- Ta4W3 in No. 8: DFT (PBEsol) bulk modulus 251 GPa
- Cs6BiSbTe6 in No. 160: hybrid DFT (HSE06) electron effective mass 0.51 electron masses
- PtAuBi2 in No. 166: DFT (PBEsol) density of states within about 0.4 eV of the Fermi level 0.416 states/eV per atom
- Ra2LuMoO6 in No. 225, (110) surface, 8.9 Å thick: HISS work function 2.68 eV
- RbHg2InTe4 in I222, (010) surface, 4.4 Å film: hybrid DFT (HSE06) mean distance to the nearest neighbour 2.816 Å, distance between the film's outermost nuclei 3.186 Å, shortest distance between two atoms 2.638 Å
- Sr3NbAl2O9 in No. 164, neutral antisite strontium on the aluminum sublattice (Sr(Al)), 45-atom cell, chemical potentials of the pure elements: DFT (LDA) (remark: doubtful: it includes the strain energy of another functional's geometry) formation energy 6.96 eV
- YScO3 in No. 148, (10-11) surface, 9.1 Å thick: hybrid DFT (HSE06) calculated band gap 4.20 eV; vs experimental value: YScO3 (phase not stated): band gap = 5.8 eV (film, co-sputtered on Ge)
- Sr2AuIn7 in No. 99, neutral interstitial boron atom (B(i)), 30 atoms per supercell: hybrid DFT (HSE06) density of states within about 0.4 eV of the Fermi level 0.256 states/eV per atom
- Ti2TaAl9 in No. 69, neutral titanium vacancy defect (v(Ti)), 36 atoms per supercell: DFT (r2SCAN) density of states within about 0.4 eV of the Fermi level 0.327 states/eV per atom
- Mo4AlSi3Ge4 in Imm2: r2SCAN+rVV10 density of states within about 0.4 eV of the Fermi level 0.285 states/eV per atom, energy of mixing from MoAlGe and MoSiGe in the I4mm structure -18.05 meV/atom
- TiIrAl5 in No. 123: BLYP density of states within about 0.4 eV of the Fermi level 0.435 states/eV per atom
- IrRh3 in No. 139, (100) surface, 5.7 Å thick: DFT (PBEsol) density of states within about 0.2 eV of the Fermi level 1.403 states/eV per atom
- CuPtF6 in No. 148, bismuth incorporated on the platinum sublattice (Bi(Pt)), 1 of 4 replaced: DFT (PBEsol) substitution energy -3.90 eV
- In2AlAs2Sb in I-4m2, (100) surface, 10.8 Å film: SCAN+rVV10 electron affinity 4.14 eV
- Ti4WAl2C3 in No. 160, neutral titanium vacancy defect (v(Ti)) (site 1 of 4), 40-atom cell, chemical potentials of the pure elements: hybrid DFT (HSE06) (remark: doubtful: it includes the strain energy of another functional's geometry) formation energy 6.87 eV
- BaCoAuP in P4/nmm, (100) surface, 7.6 Å film: hybrid DFT (HSE06) (remark: doubtful: a missing or small moment may come from starting with too little spin, or none) magnetic moment 0.00 μB per atom
- InNbO3 in No. 148, sheet, 2-layer slab: rVV10 cleavage energy 0.36 J/m²
- ZrS2, P substituting for S in a sheet, 1 in 24: DFT (r2SCAN) lattice constant a 3.684 Å, height between the outermost atoms 2.961 Å, mean distance from the doped site to its 3 nearest neighbours 2.572 Å, change in area per atom -0.447 %
- HgTl2SnI4 in C2/m, Mg substituting for Tl, 25% Mg: DD-r2SCANH (remark: doubtful: the cells may differ in a second way, such as a distortion that only some of them made, so their differences needn't come from the stated change) calculated widest gap near the Fermi level 1.520 eV, calculated gap between filled and empty levels 1.326 eV, net spin moment of the cell 1 μB, largest spin moment on one atom 0.352 μB
- Y2CuNi3Ge4 in No. 115, neutral germanium vacancy defect (v(Ge)) (site 2 of 3), 30 atoms per supercell: hybrid DFT (HSE06) density of states within about 0.4 eV of the Fermi level 0.370 states/eV per atom
- Mo4Cr3 in I4/mmm, (100) surface, 4.5 Å film: DFT (PBEsol) surface energy 3.47 J/m²
- Mg2ZnS2Se in No. 36, (110) surface, 6.0 Å thick: HISS calculated smallest direct gap 4.493 eV
- Hf4IrZn3 in No. 47, neutral antisite iridium on the hafnium sublattice (Ir(Hf)) (next to 8 Zn), 32-atom cell, chemical potentials of the pure elements: optB88-vdW (remark: doubtful: it includes the strain energy of another functional's geometry) formation energy 0.73 eV
- ordered Si0.5Ge0.25Sn0.25 in No. 40, (100) surface, 6.0-Å-thick slab passivated with hydrogen: sX-LDA ionization energy 5.08 eV
- Bi2Ge3O9 in No. 176, rhenium incorporated on the bismuth sublattice (Re(Bi)), 1 of 4 replaced: r2SCAN+rVV10 calculated gap between filled and empty levels 1.084 eV
- ordered Hg0.6Zn0.4Te in No. 119: HISS calculated band gap 0.96 eV
- GaTeSiAs in No. 156, sheet, 2-layer slab: rev-vdW-DF2 (remark: doubtful) ionization energy 5.42 eV
- LaAlTa2O8 in No. 8, neutral oxygen vacancy defect (v(O)) (site 4 of 8), 48 atoms per supercell: DFT (PBEsol) net spin moment of the cell 2 μB, largest spin moment on one atom 0.320 μB
- NiAuSnBi in No. 156, (11-20) surface, 8.4 Å thick: hybrid DFT (HSE06) calculated band gap 0.00 eV
- CsCl-type CaHg: DFT (r2SCAN) lattice constant a 3.761 Å, density 7.512 g/cm³, mean distance to the nearest neighbour 3.257 Å, shortest distance between two atoms 3.257 Å; vs experimental value: a = 3.758 Å (CsCl type)
- RbPS3 in Immm, (110) surface, 5.4 Å film: r2SCAN+D3(BJ) electron affinity 3.04 eV
- 16H polytype of CdI2 in No. 186, sheet, 2-layer slab: rVV10 electron affinity 4.22 eV